Computed values

| Crystal | Space group | Case | Theory | Remark | Migration barrier Em for 3D O diffusion by the vacancy mechanism [eV] |
|---|---|---|---|---|---|
| bismuth niobate | P2/c, no. 13 | ion: O, by: vacancy, directions: 3 | r2SCAN (on a learned potential's structures, which DFT didn't relax again where its forces were small, with any size correction from that potential's own relaxations) | here with no correction for the supercell's size | 1.71 |
| Ba₄Co₃IO₁₂ | Im-3, no. 204 | ion: O, by: vacancy, directions: 3 | r2SCAN+U (on a learned potential's structures, which DFT didn't relax again where its forces were small, with any size correction from that potential's own relaxations) | - | 0.31 |
| ZnBeO₂ | P4₁2₁2, no. 92 | ion: O, by: vacancy, directions: 3 | r2SCAN (on a learned potential's structures, which DFT didn't relax again where its forces were small, with any size correction from that potential's own relaxations) | - | 1.19 |
| CuTaO₃ | R-3c, no. 167 | ion: O, by: vacancy, directions: 3 | r2SCAN+U (on a learned potential's structures, which DFT didn't relax again where its forces were small, with any size correction from that potential's own relaxations) | - | 0.80 |
| rhombohedral BiAlO₃ | - | ion: O, by: vacancy, directions: 3 | r2SCAN (on a learned potential's structures, which DFT didn't relax again where its forces were small, with any size correction from that potential's own relaxations) | here with no correction for the supercell's size | 0.33 |
| corundum (aluminum oxide) | - | ion: O, by: vacancy, directions: 3 | r2SCAN (on a learned potential's structures, which DFT didn't relax again where its forces were small, with any size correction from that potential's own relaxations) | - | 1.87 |